First-principles data

Compound; Symmetry; Method; D(EF) with spin-orbit interaction [per eV per atom]
ZrPt5Ga; P4/mmm; DFT (r2SCAN); 0.32